Calculated properties

- KAg₃CdC₆N₆ (P312): DSH theoretical band gap 6.0 eV